Calculated properties

| formula | case | method | remark | largest free energy barrier at 25 °C measured from the reactants or any preceding minimum [kJ mol⁻¹] | lg(k/s⁻¹) per bond from Eyring theory at 25 °C and c(etchant) = 1 mol/L |
|---|---|---|---|---|---|
| aqueous-phase Ge–Ge cleavage reaction of Ge(GeH3)(OH)F-GeH3 (a cluster model for Ge) with F⁻ | 1 M etchant, 3 more waters treated explicitly, associative channel | r2SCAN-D4/SMD//B3LYP-D4 | this method missed its lab check; ωB97M-V's barriers for Ge and SiGe are far above those from measured etch rates | 122.4 | -8.7 |